1. zero-bias (short-circuit) FE-HfO₂(001) (Pca2_1) capacitor with two NiO₂-terminated LaNiO₃(001) contacts, 8 cation planes thick, cubic perovskite LaNiO3 strained to fit the film, abrupt single-domain model, polarization counted from cubic fluorite, at the interface that the polarization points away from: r2SCAN+rVV10 (remark: not checked against measurements; the electrode is strained by up to 6.6%; an electrode reconstructed) number of contacts from film Hf to electrode Ni, normalized by interface area 15.3 per nm², minimum Hf(film)–Ni(electrode) interatomic distance d_min 3.12 Å, mean contact distance between the film's hafnium and the electrode's nickel atoms 3.35 Å
2. zero-bias (short-circuit) FE-Hf₀.₅Zr₀.₅O₂(001) (Pca2_1) capacitor with two NiO₂-terminated LaNiO₃(001) contacts, 8 cation planes thick, ordered alloy, cubic perovskite LaNiO3 strained to fit the film, abrupt single-domain model, polarization counted from cubic fluorite, at the interface that the polarization points away from: r2SCAN+rVV10 (remark: not checked against measurements; the electrode is strained by up to 6.2%; an electrode reconstructed) number of contacts from film Hf to electrode Ni, normalized by interface area 7.6 per nm², minimum Hf(film)–Ni(electrode) interatomic distance d_min 3.14 Å, mean contact distance between the film's hafnium and the electrode's nickel atoms 3.36 Å